First-principles data

Crystal  Symmetry  Functional  Result
orthorhombic CuAu6Zn5  Cmmm  DFT-r2SCAN  states at the Fermi level per eV per atom of its element (Cu 3d) 0.088; states at the Fermi level per eV per atom of its element (Au 5d) 0.056; states at the Fermi level per eV per atom of its element (Zn 3d) 0.005
cubic Na6VF8  Fm-3m  r2SCAN+U  nearest neighbours (V–F) 2.08 Å; nearest neighbours (Na–F) 2.30 Å
monoclinic CsMgVO4  P21/m  DFT-HSE06  calculated least direct gap 5.24 eV; calculated band gap with spin-orbit coupling 5.22 eV
rhombohedral BiNpCl6  R-3  r2SCAN+rVV10  hole mass (in the ab plane) 7.8 m_e; hole mass (along c) 16 m_e
rhombohedral Ac3BiSn4O14  R-3m  DFT-r2SCAN  calculated least direct gap 3.48 eV; calculated band gap with spin-orbit coupling 3.33 eV
tetragonal Ti4MoBi2  I4/mcm  DFT-r2SCAN  log moment slope with log volume 1.12; hydrostatic bulk modulus 79.7 GPa
monoclinic Y2Mg2Co  C2/c  DFT-r2SCAN  nearest neighbours (Mg–Co) 2.65 Å; nearest neighbours (Y–Co) 2.76 Å
La2ScNiIr2Sn3  Amm2  DFT-r2SCAN  electrons per atom (filled shells, La 5d) 2.3; band centre from the Fermi level (filled shells, La 5d) -2.71 eV; electrons per atom (filled shells, La 4f) 0.2; band centre from the Fermi level (filled shells, La 4f) -1.82 eV; electrons per atom (filled shells, Sc 3d) 1.7; band centre from the Fermi level (filled shells, Sc 3d) -2.43 eV